Simulation summary

formula; symmetry; functional; real relative permittivity (n² − k²) at 633 nm; imaginary permittivity ε″ at 633 nm
YMg2Ag3; P4/mmm, tetragonal; r2SCAN; -9.9; 9.9
BaNi2Sn2; C2/m, monoclinic; r2SCAN; -3.6; 10